Calculated properties

GaP (F-43m), interstitial Li at the perfect screw dislocation, Burgers vector 1/2⟨110⟩, line along ⟨110⟩, core structure: glide set, reconstructed with a double period, one defect per 15.4 Å of line | HSE06 on r²SCAN geometries (remark: the same calculation in r2SCAN missed its lab check in Si) | segregation energy to the dislocation with EF at VBM + 0.4 eV, sign chosen so that positive means attraction 0.52 eV | segregation energy to the dislocation with EF at VBM + 1.74 eV, sign chosen so that positive means attraction 1.84 eV
SiC (F-43m, #216), Si-site In impurity at the Lomer edge dislocation with C core, Burgers vector 1/2⟨110⟩, line along ⟨110⟩, glide plane (001), core structure: 5/7 ring, one defect per 12.3 Å of line | r2SCAN (remark: this method missed its lab check in Si; the crystal between the cell's cores is strongly sheared) | segregation energy to the dislocation with EF at VBM + 0.34 eV, sign chosen so that positive means attraction 2.61 eV | segregation energy to the dislocation with EF at VBM + 1.66 eV, sign chosen so that positive means attraction 2.61 eV
gallium nitride GaN (P63mc, #186), substitutional Se on the N site at a mixed-type threading dislocation with b = a + c, 1/3⟨11-23⟩(1-100) slip system, dislocation line along [0001], lowest-energy core configuration found, 1 defect per 10.4 Å of dislocation length | dielectric-dependent r²SCAN hybrid on r²SCAN geometries (remark: the same calculation in r2SCAN missed its lab check in Si; may not be converged with the cell's size) | segregation energy to the dislocation for charge state +1, sign chosen so that positive means attraction 2.79 eV
indium phosphide InP (F-43m, #216), N_P substitutional defect at a 90° Shockley partial with P core, Burgers vector 1/6⟨112⟩, line along ⟨110⟩, glide plane (111), core structure: glide set, with the double-period reconstruction, one defect per 16.7 Å of line | r2SCAN (remark: this method missed its lab check in Si) | segregation energy to the dislocation with EF at VBM + 0.49 eV, sign chosen so that positive means attraction 0.68 eV | segregation energy to the dislocation with EF at VBM + 1.03 eV, sign chosen so that positive means attraction 0.75 eV
Si (Fd-3m), N on Si's site at the perfect screw dislocation, Burgers vector 1/2⟨110⟩, line along ⟨110⟩, core structure: glide set, reconstructed with a double period, one defect per 15.4 Å of line | HSE06 on r²SCAN geometries (remark: the same calculation in r2SCAN missed its lab check; the clean core has a lower form, which was corrected for) | segregation energy to the dislocation for charge state 0, sign chosen so that positive means attraction 1.59 eV | segregation energy to the dislocation for charge state +1, sign chosen so that positive means attraction 1.41 eV
AlN (P63mc), Y on Al's site at the threading screw (c-type) dislocation, Burgers vector [0001], line along [0001], lowest core structure found, one defect per 10.0 Å of line | HSE06 on r²SCAN geometries (remark: the same calculation in r2SCAN missed its lab check in Si) | segregation energy to the dislocation with EF at VBM + 1.8 eV, sign chosen so that positive means attraction 4.06 eV | segregation energy to the dislocation with EF at VBM + 3.94 eV, sign chosen so that positive means attraction 4.60 eV
aluminum arsenide AlAs (F-43m, #216), B_Al at the As core of the perfect 60° dislocation, Burgers vector 1/2⟨110⟩, line along ⟨110⟩, glide plane (111), core structure: glide set, with a 5/7 ring and a single period, one defect per 16.1 Å of line | HSE06 on r²SCAN geometries (remark: the same calculation in r2SCAN missed its lab check in Si) | segregation energy to the dislocation for charge state 0, sign chosen so that positive means attraction 0.61 eV
BAs (F-43m, #216), P_B substitutional defect at a 30° Shockley partial with B core, Burgers vector 1/6⟨112⟩, line along ⟨110⟩, glide plane (111), core structure: glide set, with its core atoms paired along the line, one defect per 13.5 Å of line | r2SCAN (remark: this method missed its lab check in Si; includes the potential of a charged line, which depends on the cell) | segregation energy to the dislocation with EF at VBM + 0.11 eV, sign chosen so that positive means attraction 1.65 eV | segregation energy to the dislocation with EF at VBM + 0.7 eV, sign chosen so that positive means attraction 1.75 eV
GaAs (F-43m), As vacancy at the Ga core of the Lomer edge dislocation, Burgers vector 1/2⟨110⟩, line along ⟨110⟩, glide plane (001), core structure: 5/7 ring, one defect per 16.0 Å of line | HSE06 on r²SCAN geometries (remark: the same calculation in r2SCAN missed its lab check in Si; may be much too strong, as the cell's other dislocations add to the shear; includes the potential of a charged line, which depends on the cell; the crystal between the cell's cores is strongly sheared) | segregation energy to the dislocation with EF at VBM + 0.28 eV, sign chosen so that positive means attraction 2.32 eV | segregation energy to the dislocation with EF at VBM + 0.69 eV, sign chosen so that positive means attraction 2.32 eV
Ge (Fd-3m), In on Ge's site at the perfect screw dislocation, Burgers vector 1/2⟨110⟩, line along ⟨110⟩, core structure: glide set, reconstructed with a double period, one defect per 16.1 Å of line | r2SCAN (remark: this method missed its lab check in Si; the clean core has a lower form, which was corrected for) | segregation energy to the dislocation with EF at VBM + 0.05 eV, sign chosen so that positive means attraction 0.37 eV | segregation energy to the dislocation with EF at VBM + 0.15 eV, sign chosen so that positive means attraction 0.37 eV
gallium antimonide GaSb (F-43m, #216), Fe_Ga substitutional defect at a 90° Shockley partial with Ga core, Burgers vector 1/6⟨112⟩, line along ⟨110⟩, glide plane (111), core structure: glide set, with the double-period reconstruction, one defect per 17.3 Å of line | r2SCAN (remark: this method missed its lab check in Si; includes the potential of a charged line, which depends on the cell) | segregation energy to the dislocation for charge state -1, sign chosen so that positive means attraction 0.09 eV
Ta (Im-3m), interstitial Ta at the 1/2⟨111⟩ 71° mixed dislocation, Burgers vector 1/2⟨111⟩, line along ⟨111⟩, glide plane (110), one defect per 8.5 Å of line | r²SCAN on PBEsol geometries (remark: this method missed its lab check; may not be converged with the cell's size) | defect–dislocation interaction energy, with attraction counted as positive 3.89 eV
C (Fd-3m), interstitial O at the 90° Shockley partial, Burgers vector 1/6⟨112⟩, line along ⟨110⟩, glide plane (111), core structure: glide set, with the double-period reconstruction, one defect per 10.1 Å of line | r2SCAN (remark: this method missed its lab check in Si) | segregation energy to the dislocation with EF at VBM + 0.01 eV, sign chosen so that positive means attraction 5.88 eV | segregation energy to the dislocation with EF at VBM + 3.88 eV, sign chosen so that positive means attraction 5.88 eV